Computed values

compound & space group & functional & result & experiment \\
\hline
Li2InPb2 & I4/mmm & r²SCAN & cell volume per atom 23.1 Å^3/atom & - \\
AgMgInBr6 & R3 & r²SCAN & largest principal effective mass of holes 7.98 mₑ; separation ΔE between the top valence band and the next lower band at the hole band edge 0.18 eV; minimum CB to CB+1 separation ΔE_min around the CBM 2.11 eV; smallest separation ΔE_min to the next band for near-edge hole states 0.00 eV; avg. in-plane mh* from r2SCAN 6.32 mₑ & - \\
Ti2AlN & P6_3/mmc & GGA-PBEsol & thermal pressure coefficient at 300 K (PBEsol) 3.55 MPa/K & - \\
SiOTe & Cmc21 & HSE06 & calculated Eg^dir 3.10 eV & - \\
PrPd6Si4 & P-6m2 & r²SCAN & bulk modulus 168 GPa & - \\
BaPtP & P2_13 & r²SCAN & E_f -1.26 eV/atom & - \\
Pr2O2Se & Amm2 & r²SCAN & density 6.07 g/cm^3; E_compound − E_competing phases 42 meV per atom & Pr2O2Se (hexagonal, P-3m1): density = 6.65 g/cm³ \\
ZrTi2S6 & C2/m & r2SCAN+rVV10 & calculated electronic band gap 0.38 eV & - \\
Li6Hg & R-3 & r²SCAN & hyperbolic bandwidth 0.00 eV; C*ab 7; CIELAB lightness 92; CIELAB a* -1; b* 7; smallest principal plasma frequency ħω_p 5.45 eV & - \\
Ba2(O2)F2 & C2/m & r2SCAN+rVV10 & E_f -3.18 eV/atom & - \\
Ca2RhH5 & I4mm & HSE06 & calculated electronic band gap 1.45 eV & - \\
Ba2Bi & I4/mmm & r2SCAN+rVV10 & calculated electronic band gap 0.00 eV & - \\